At the r²SCAN+U level, monoclinic KNa₂Ni₃O₆ (space group #12) shows a theoretical least direct gap of 0.70 eV.
As measured, PbTe (Fm-3m) has a smallest direct gap of 0.32 eV (rocksalt, 300 K, direct). According to HSE06, rock-salt lead monotelluride (space group #225) has a theoretical least direct gap of 1.20 eV.
At the HSE06 level, Cs4IO(IO3)3 (space group P1) shows a theoretical least direct gap of 3.47 eV.
At the HSE06 level, tetragonal K₂NbO₃F (space group #107) shows a theoretical least direct gap of 3.99 eV.